First-principles data

crystal & symmetry & system & theory & remark & result \\
\hline
amorphous Al$_{2}$O$_{3}$ surface with an OH density of 7.2 nm⁻² & - & MoOF4 adsorbed on a full inhibitor layer of acetylacetone (enol) (bound by Hacac + OH* → C5H7O2* + H2O; 3.6 per nm²), less one molecule per cell,, 1.11 nm² cell & optB88-vdW//r2SCAN+rVV10 & not checked against measurements; one patch of a glass that a learned potential made; the slab has a lower form & molecular adsorption energy (negative if bound) -1.23 eV \\
isolated neutral N–Mn diatomic system & - & lowest electronic state found, head-on collision, by centre-of-mass energy & scalar-relativistic MP2 & not checked against measurements & distance of closest approach (at 30 eV) 0.898 Å; distance of closest approach (at 100 eV) 0.706 Å; distance of closest approach (at 300 eV) 0.538 Å; distance of closest approach (at 1000 eV) 0.3529 Å; distance of closest approach (at 3000 eV) 0.2189 Å \\
β-Si3N4 & P63/m & C on Si's site & DD-RSH-CAM & a charge may not be stable & transition level above valence band (0/-1) 4.87 eV; transition level below conduction band (0/-1) 2.01 eV; transition level above valence band (-1/-2) 4.93 eV; transition level below conduction band (-1/-2) 1.95 eV \\
bare W(110) & - & reaction MoCl5 → MoCl5* (between the inhibitors) at a full inhibitor layer of butylamine (bound by BuNH2 → C4H10N* + ½ H2; 6.1 per nm²), less one molecule per cell,, 1.48 nm² cell, gas at 10 Pa & transition-state theory on r2SCAN+rVV10 & not checked against measurements; from a constrained structure, not a true saddle; the adsorbed precursor is ionized, so this holds only at about one per cell; the top may be a constrained point on the way into the layer; with estimated vibrations & log10 of the prefactor of the reaction from the adsorbed state in s⁻¹ (400 °C) 12.2; log10 of the rate constant of the reaction from the adsorbed state in s⁻¹ (400 °C) 6.9 \\
reaction NO$_{2}$(g) → NO(g) + O(g) & - & - & CCSD(T)//ωB97X-D3(BJ) & not checked against measurements & bond dissociation energy at 0 K 3.01 eV \\
anosovite-type Ta$_{3}$N$_{5}$ & - & Ru interstitial & r2SCAN with HSE06 band edges & a lower state may be missing; less sure for a partly filled d or f shell & transition level above valence band (+4/+2) 0.65 eV; transition level below conduction band (+4/+2) 1.62 eV; transition level above valence band (+2/+1) 1.27 eV; transition level below conduction band (+2/+1) 1.00 eV; transition level above valence band (+1/0) 1.86 eV; transition level below conduction band (+1/0) 0.41 eV \\
p-OSG (SiCOH) with 2 CH3 per 3 Si (cell composition Si$_{27}$C$_{18}$O$_{45}$H$_{54}$) & - & reaction Si-O + HBr → Si-Br + H-O of one molecule with one Si-O bond, at one 1.62 Å bond picked as typical, with the attacked Si bonded to 4 O, and the leaving O to 2 Si at an angle of 141° to the bond, at the transition state & r2SCAN+rVV10 & the glass is a bond-switching model & distance from the attacked Si to the leaving O 2.21 Å; distance from the attacked Si to the molecule's Br 2.41 Å; distance from the molecule's Br to the transferred H 2.16 Å; distance from the leaving O to the transferred H 0.98 Å \\
reaction Ti(N(CH3)2)2(NH2)Cl* → Ti(N(CH3)2)2(NH)Cl* + H* on N/Ti-terminated TiN(100) & - & - & optB88-vdW//rev-vdW-DF2 & the same calculation in rev-vdW-DF2 missed its lab check & activation barrier from the adsorbed reactant 1.22 eV \\
an isolated pair of neutral Kr and Au atoms & - & lowest electronic state found, spin-unrestricted & scalar-relativistic r2SCAN & - & net number of unpaired spins (0.8 Å apart) 1; net number of unpaired spins (0.9 Å apart) 1; net number of unpaired spins (1 Å apart) 1; net number of unpaired spins (1.1 Å apart) 1; net number of unpaired spins (1.2 Å apart) 1; net number of unpaired spins (1.3 Å apart) 1 \\
gaseous MoOF2 & - & - & PBE0-D3(BJ) & - & dipole moment 0.13 D; HOMO energy -7.60 eV; computed HOMO-LUMO gap 4.30 eV; zero-point energy 17.5 kJ/mol; standard entropy at 298 K 315 J/(mol K) \\
the reaction CH4* → CH3* + H* on Ir(211) & - & - & harmonic transition-state theory on optB88-vdW//rev-vdW-DF2 & the same calculation in rev-vdW-DF2 missed its lab check on barriers & log10 of the forward rate constant in s⁻¹ (200 °C) 9.8; log10 of the forward rate constant in s⁻¹ (300 °C) 10.1; log10 of the forward rate constant in s⁻¹ (400 °C) 10.4; log10 of the backward rate constant in s⁻¹ (300 °C, per site at unit coverages) 4.8; log10 of the reaction probability per collision from the gas (300 °C) -1.7 \\
gas-phase reaction Si(NHiPr)(NMe2)3 → SiH(NMe2)3 + HN=CMe2 & - & - & ωB97M(2)//PBE0-D3(BJ) & not checked against measurements & activation enthalpy at 298 K (one step) 305.9 kJ/mol \\
amorphous oxide of In and Ga in the atomic ratio 1:1 & - & Ga atom (bonded to 4 O; 2.88 Å from the defect) at an O vacancy holding one H (charge -1; as H on metal; the missing O was bonded to 1 In and 2 Ga; nearest metals In at 1.5 Å, Ga at 1.7 Å, Ga at 2.7 Å, Ga at 3.5 Å and In at 3.7 Å) & r2SCAN & not checked against measurements; a learned potential made the glass; metals trap two of the electrons, and in HSE06 such forms are almost never as stable as charge +1; without the cell's charged background, about 0.2 eV higher per unit of positive charge; with the core hole its sign may differ & initial-state Ga 1s binding-energy shift (relative to its element's mean in the defect-free film) 0.10 eV; initial-state Ga 1s binding-energy shift (relative to the same atom without the defect) -0.04 eV \\
isolated neutral Sb–Cs diatomic system & - & lowest electronic state found, relative to the separate atoms & scalar-relativistic MP2 & not checked against measurements & interaction energy (2.8 Å apart) 0.008 eV; interaction energy (3 Å apart) -0.482 eV \\
the reaction NH3* + O* → NH2* + OH* on Rh(111) precovered with 9.9 O per nm² & - & 1.01 nm² cell & rev-vdW-DF2 & not checked against measurements; the layer rearranges into a higher form than its reference, and a lower one may exist; the search may have missed a lower arrangement of the layer & reaction energy (each species adsorbed separately) 0.62 eV \\
tetragonal (P42/nmc) HfO2 & - & clamped to the polar phase's (001) plane at 0% biaxial strain, in its own lowest orientation & PBEsol & not checked against measurements & shortest edge of the pseudocubic cell 5.018 Å; middle edge of the pseudocubic cell 5.044 Å; longest edge of the pseudocubic cell 5.228 Å \\
gas-phase dissociation SiH3CH2SiH2Me⁺ → SiH3CH2SiH2 + CH3⁺ & - & parent molecule: 1,3-disilabutane & ωB97M-V//ωB97X-D3(BJ) & not checked against measurements & dissociation energy at 0 K 3.97 eV \\
CH$_{3}$C(CH)OH* → CH$_{3}$C(C)OH* + H* on Ru/Si-terminated RuSi(110) with the CsCl structure & - & - & rev-vdW-DF2 & - & C-H distance in the transition state (breaking bond) 1.55 Å; magnitude of the transition state's imaginary frequency (rigid slab) 739 cm-1; net Bader charge on the adsorbate in the transition state -0.87 e; zero-point correction to the forward barrier -0.09 eV \\
amorphous oxide of Ga and Zn in the atomic ratio 1:2 & - & O atom (neighbours Ga at 1.85 Å (which has 4 O), Ga at 1.89 Å (5 O), Zn at 1.97 Å (4 O); H at 2.25 Å; 2.25 Å from the defect) at interstitial H (charge 0; as H on metal; nearest metals Zn at 1.8 Å, Zn at 2.3 Å, Zn at 2.4 Å, Ga at 2.7 Å and Ga at 2.8 Å) & LAK on r2SCAN geometries & a learned potential made the glass; the structure isn't a minimum in HSE06; this form is never the stable one in HSE06 & isotropic ¹⁷O hyperfine coupling -36.8 MHz; principal ¹⁷O hyperfine value (smallest in size) -21.8 MHz; principal ¹⁷O hyperfine value (middle in size) -22.2 MHz; principal ¹⁷O hyperfine value (largest in size) -66.4 MHz \\
perovskite SrTiO3 with 2 Y for Ti and 1 O vacancy in 4 formula units & - & lowest arrangement found, stress-free, space group Pm, pseudocubic axes a ≤ b ≤ c & LDA & the same calculation in PBEsol on the r2SCAN+rVV10 structure missed its lab check & optical permittivity along a 4.49; optical permittivity along b 4.58; optical permittivity along c 4.20 \\
Ir dissolved interstitially in low-k organosilicate glass (SiCOH) with two CH3 groups for every three Si & - & charge +1, mean over cells & HSE06 on r2SCAN geometries & not checked against measurements; the glass is a bond-switching model; a saddle is unconfirmed; a lower path may be missing & barrier to migrate 10 Å from its lowest site 3.07 eV \\
Sc-doped monoclinic HfO$_{2}$ (P21/c) with Sc on 6.25% of cation sites and charge-compensating vacancies on 1.56% of O sites & - & clamped to the polar phase's (001) plane at +3% biaxial strain, in its own lowest orientation, one quasi-random Hf30Sc2O63 cell & r2SCAN+rVV10 & - & mean Bader charge of Sc 2.11 e; mean Bader charge of Hf 2.72 e; mean Bader charge of O -1.36 e \\
gaseous ZnH(hmds) & - & name: (bis(trimethylsilyl)amido)hydridozinc & ωB97M-V//ωB97X-D3(BJ) & not checked against measurements & vertical ionization energy 8.53 eV; adiabatic ionization energy 8.06 eV \\
gas-phase reaction CH3N(CH3)CH2CHNCH3 → HN(CH3)2 + CH2CHNCH2 & - & - & transition-state theory on ωB97M-V//PBE0-D3(BJ) with Lindemann falloff & this method missed its lab check on main-group rates & log10 of the rate constant in s⁻¹ (300 °C, in 100 Pa of N2) -16.4 \\
bulk non-polar orthorhombic (Pbcn) ZrO2 & - & - & LDA on r2SCAN+rVV10 geometries & not checked against measurements; the Pbcn crystal isn't quite a minimum & energy relative to the bulk monoclinic (P21/c) phase 198.1 meV per cation \\
gas-phase dissociative ionization e⁻ + GeMe2(NH2)2 → GeMe2(NH2)⁺ + NH2 + 2 e⁻ & - & - & r2SCAN-D4//ωB97X-D3(BJ) & not checked against measurements & thermochemical threshold energy at 0 K 9.50 eV \\
non-polar orthorhombic (Pbcn) HfO2 with Zr on 50% of the cation sites & - & stress-free, one quasi-random Hf16Zr16O64 cell & r2SCAN+rVV10 & - & volume per cation site 36.69 Å³ \\
gas-phase dissociative electron attachment e⁻ + Mo(NtBu)2(NMe2)2 → Mo(NtBu)(NMe2)2 + NtBu⁻ & - & - & B2GP-PLYP-D3(BJ)//ωB97X-D3(BJ) & not checked against measurements; a ground state's spin is unsure & thermochemical threshold energy at 0 K 5.05 eV \\
amorphous InGaZnO$_{4}$ & - & Ga atom (bonded to 4 O; to 5 O without the defect; 2.21 Å from the defect) at an O vacancy (charge +2; the missing O was bonded to 1 In and 2 Ga; nearest metals Ga at 1.9 Å, Ga at 2.2 Å, In at 2.3 Å, Zn at 2.8 Å and Zn at 2.9 Å) & r2SCAN & such values missed their lab check; a learned potential made the glass & quadrupole coupling C_Q of ⁷¹Ga 20.5 MHz; field-gradient asymmetry η 0.35 \\
trisilylamine adsorbed on bare Si0.5Ge0.5(100), with buckled dimers (p(2×2)) & - & coverage 0.82 per nm², reacted: split into SiH3 (on Ge) and Si2NH6 (on Si), 1 Si-N bond opened & rev-vdW-DF2//r2SCAN+rVV10 & the same calculation in r2SCAN+rVV10 missed its lab check; one random arrangement of the alloy; other products may be lower & reactive adsorption energy from the gas (negative if exothermic) -1.76 eV \\
Ir_4 cluster adsorbed on Ru(0001) & - & lowest form found, unreacted with the surface & PBEsol & the same calculation in r2SCAN+rVV10 missed its lab check; a larger cell may hold a lower, longer shape & binding energy per atom against isolated adatoms (positive if bound) 0.50 eV; energy to detach one atom as an isolated adatom 0.81 eV; energy per atom relative to the bulk metal 1.00 eV; binding energy per atom against free atoms (positive if bound) 7.38 eV; energy to split into adsorbed clusters of 2 and 2 atoms 1.05 eV \\
elementary step CHCHCCHCHC* + * → CCHCHC* + C$_{2}$H$_{2}$* on Co(0001) & - & - & optB88-vdW//rev-vdW-DF2 & the same calculation in rev-vdW-DF2 missed its lab check & activation barrier from the adsorbed reactant 0.81 eV \\